Computed values

With MS-PBEl, we obtain for a neutral gallium antisite on the iridium site in orthorhombic Al₂GaCuIr₂Ti₃ in Amm2 (periodic cell with 27 atoms) a density of states N(E) averaged over approximately E_F ± 0.4 eV of 0.540 states/eV per atom.
Calculations on a neutral gallium vacancy (5-fold site) in monoclinic Ga₉Pt₂Ca₃ in C2/m (periodic cell with 28 atoms) with hybrid DFT (HSE06) yield a density of states N(E) averaged over approximately E_F ± 0.4 eV of 0.281 states/eV per atom.
With hybrid DFT (HSE06), we obtain for a neutral germanium antisite on the nickel site in hexagonal Ni₂SrGe in P6₃/mmc (periodic cell with 32 atoms) a density of states N(E) averaged over approximately E_F ± 0.4 eV of 0.425 states/eV per atom.
With r2SCAN-L, we obtain for orthorhombic CuSbSnS₄ in Imma a density of states N(E) averaged over approximately E_F ± 0.4 eV of 0.234 states/eV per atom.
Calculations on a neutral germanium vacancy (site 2 of 3) in tetragonal Ir₅Ge₇ in I4mm (periodic cell with 36 atoms) with r2SCAN+SOC yield a density of states N(E) averaged over approximately E_F ± 0.4 eV of 0.393 states/eV per atom.
With HSE12s, we obtain for yttrium on the lanthanum site (8-fold site) in tetragonal La₅Mg₄Sr in P4/mmm (on 1 of 20 sublattice sites) a density of states N(E) averaged over approximately E_F ± 0.4 eV of 0.990 states/eV per atom.
Calculations on Hg substituting for Ga (site 2 of 3) in MnGa in R-3m (1 in 13) with DFT (r2SCAN) yield a density of states N(E) averaged over approximately E_F ± 0.4 eV of 0.585 states/eV per atom, a degree of spin polarisation around E_F of -38.60 %, a total spin moment per cell of 38.99 Bohr magnetons and a maximum spin magnetic moment on a single atom of 3.467 Bohr magnetons.
With r2SCAN+SOC, we obtain for a neutral interstitial hydrogen atom in monoclinic Sn₈Cu₇Au in P2/m (periodic cell with 32 atoms) a density of states N(E) averaged over approximately E_F ± 0.4 eV of 0.311 states/eV per atom.
With DFT (r2SCAN), we obtain for a neutral Mn-on-Ta antisite in TaMnPt2 in P4/mmm (32-atom cell) a density of states N(E) averaged over approximately E_F ± 0.4 eV of 0.371 states/eV per atom, a degree of spin polarisation around E_F of -56.69 %, a total spin moment per cell of 23.52 Bohr magnetons and a maximum spin magnetic moment on a single atom of 4.179 Bohr magnetons.
Calculations on orthorhombic Pt₁₀Mo₅Ta in Immm with DFT (PBEsol) yield a density of states N(E) averaged over approximately E_F ± 0.4 eV of 1.054 states/eV per atom, a shear modulus (VRH average) of 121.0 GPa, a polycrystalline Young's modulus (Hill) of 318.4 GPa, an ω_max(Γ) of the simulation cell of 222.9 cm-1, a Mo₃Pt₅–Ta₃Pt₅ mixing energy (Cmmm endmembers as reference) of 28.09 meV per atom and an isotropic Poisson ratio (VRH) of 0.316.
With DFT (PBEsol), we obtain for trigonal PdCo₅ in P3̄m1 a density of states N(E) averaged over approximately E_F ± 0.4 eV of 0.980 states/eV per atom, a degree of spin polarisation around E_F of -49.74 % and a maximum spin magnetic moment on a single atom of 1.801 Bohr magnetons.
Calculations on orthorhombic VCl₂I in Cmcm with r2SCAN+rVV10 yield a density of states N(E) averaged over approximately E_F ± 0.4 eV of 0.391 states/eV per atom, a degree of spin polarisation around E_F of 99.55 % and a maximum spin magnetic moment on a single atom of 1.864 Bohr magnetons.
Calculations on a neutral palladium vacancy (site 2 of 5) in tetragonal Pd₁₂Sc₃Mg in P4/mmm (periodic cell with 32 atoms) with SOGGA yield a density of states N(E) averaged over approximately E_F ± 0.4 eV of 0.758 states/eV per atom.
With DFT (r2SCAN), we obtain for orthorhombic Ir₆VTi₅ in Immm a density of states N(E) averaged over approximately E_F ± 0.4 eV of 0.619 states/eV per atom.
Calculations on Y substituting for Zr in Zr2PdNi3In2 in P-4m2 (1 in 8) with DFT (PBEsol) yield a density of states N(E) averaged over approximately E_F ± 0.4 eV of 0.690 states/eV per atom.
With hybrid DFT (HSE06), we obtain for zirconium on the vanadium site in rhombohedral MoV₃Ta₂ in R3̄m (on 1 of 12 sublattice sites) (remark: doubtful: the average over energy may be far from the value at the Fermi level itself, and can even change the other way) a density of states N(E) averaged over approximately E_F ± 0.4 eV of 0.549 states/eV per atom.
With WC, we obtain for a neutral Ti vacancy (6-fold site) in Ti3Nb2Al2C3 in R-3m (40-atom cell) a density of states N(E) averaged over approximately E_F ± 0.4 eV of 0.342 states/eV per atom.
With WC, we obtain for monoclinic Zn₃Ni₇ in C2/m a density of states N(E) averaged over approximately E_F ± 0.4 eV of 1.084 states/eV per atom, a degree of spin polarisation around E_F of -23.53 % and a maximum spin magnetic moment on a single atom of 0.314 Bohr magnetons.
With HSE12s, we obtain for cubic Ga₄Cr in Im3̄m a density of states N(E) averaged over approximately E_F ± 0.4 eV of 0.146 states/eV per atom.
With HSE12s, we obtain for a neutral aluminum vacancy in tetragonal AlCr in P4/nmm (periodic cell with 32 atoms) a density of states N(E) averaged over approximately E_F ± 0.4 eV of 0.368 states/eV per atom.
Calculations on gallium on the silicon site (site 4 of 7) in trigonal GeSi₇C₇Sn in P3m1 (on 1 of 21 sublattice sites) with r2SCAN+D3(BJ) yield a density of states N(E) averaged over approximately E_F ± 0.4 eV of 0.065 states/eV per atom.
Calculations on tetragonal Au₂Nb₃ in I4/mmm with r2SCAN+rVV10 yield a density of states N(E) averaged over approximately E_F ± 0.4 eV of 0.607 states/eV per atom.
With hybrid DFT (HSE06), we obtain for Ru3Co3Ni2 in Pmm2 a density of states N(E) averaged over approximately E_F ± 0.4 eV of 0.482 states/eV per atom, a degree of spin polarisation around E_F of 12.14 % and a maximum spin magnetic moment on a single atom of 2.228 Bohr magnetons.
With HISS, we obtain for a neutral oxygen vacancy in cubic SnTaK₂O₆ in Fm3̄m (periodic cell with 30 atoms) a density of states N(E) averaged over approximately E_F ± 0.4 eV of 0.221 states/eV per atom.
Calculations on RuRhAlSi in F-43m with HISS yield a density of states N(E) averaged over approximately E_F ± 0.4 eV of 0.201 states/eV per atom.
With DFT (r2SCAN), we obtain for Ag substituting for Mn in Mn2B in I4/mcm (1 in 16) (remark: doubtful) a density of states N(E) averaged over approximately E_F ± 0.4 eV of 0.538 states/eV per atom, a degree of spin polarisation around E_F of -1.96 %, a total spin moment per cell of 12.65 Bohr magnetons and a maximum spin magnetic moment on a single atom of 2.957 Bohr magnetons.
Calculations on a neutral niobium antisite on the hafnium site (site 5 of 5) in monoclinic NbHf₅TiC₇ in Cm (periodic cell with 42 atoms) with DFT (PBEsol) yield a density of states N(E) averaged over approximately E_F ± 0.4 eV of 0.210 states/eV per atom.
Calculations on tin on the magnesium site in monoclinic CuYMg in C2/m (on 1 of 12 sublattice sites) with DFT (r2SCAN) yield a density of states N(E) averaged over approximately E_F ± 0.4 eV of 0.676 states/eV per atom.
With r2SCAN-L, we obtain for scandium on the zirconium site in hexagonal Zr₂SbP in P6₃/mmc (on 1 of 16 sublattice sites) a density of states N(E) averaged over approximately E_F ± 0.4 eV of 0.381 states/eV per atom.
With DFT (r2SCAN), we obtain for cubic OsTiSr₂O₆ in Fm3̄m a density of states N(E) averaged over approximately E_F ± 0.4 eV of 0.445 states/eV per atom.
With DFT (LDA), we obtain for tetragonal AuPdCo₂La₄C₂ in I4/mmm a density of states N(E) averaged over approximately E_F ± 0.4 eV of 0.586 states/eV per atom.
Calculations on Zr7TaAu2C4As2 in Cm (far pair) with DFT (PBEsol) yield a density of states N(E) averaged over approximately E_F ± 0.4 eV of 0.545 states/eV per atom.